Computed values

formula & symmetry & theory & E$_{form}$ [eV/atom] \\
\hline
PtSbAs & P213 & r2SCAN meta-GGA & -0.54 \\
Ni8Si2Sb & C2/m & r2SCAN meta-GGA & -0.29 \\
FeTlF$_4$ & C2/c, no. 15 & r²SCAN+U & -2.45 \\
IrYLaGe$_2$ & C2/m, no. 12 & r2SCAN meta-GGA & -0.97 \\
MnTmCsTe$_3$ & Cmcm, no. 63 & r²SCAN+rVV10 & -1.32 \\
NaTlReCl6 & P-31c & r²SCAN+rVV10 & -1.26 \\
FeV$_6$Ge & Pm$\bar{3}$, no. 200 & r2SCAN meta-GGA & -0.21 \\
ZrIn$_3$F$_7$ & P1, no. 1 & r²SCAN+rVV10 & -2.83 \\
Sn$_3$Rh$_4$Sb & Pm, no. 6 & r2SCAN meta-GGA & -0.52 \\
Cu$_{14}$RhNi & Amm2, no. 38 & r2SCAN meta-GGA & 0.02 \\
BiMg2HfO6 & R3 & r2SCAN meta-GGA & -2.58 \\
V$_3$SrK$_2$F$_{12}$ & C2/m, no. 12 & r²SCAN+U & -3.33 \\
Cu$_5$PdY$_6$ & Cmmm, no. 65 & r2SCAN meta-GGA & -0.33 \\
CdTlLiTe$_2$ & C2/m, no. 12 & r²SCAN+rVV10 & -0.64 \\
Rb$_2$UO$_2$Cl$_4$·2H$_2$O & P$\bar{1}$, no. 2 & r2SCAN meta-GGA & -1.93 \\
GaCd$_2$LiSe$_4$ & I$\bar{4}$, no. 82 & r²SCAN+rVV10 & -0.88 \\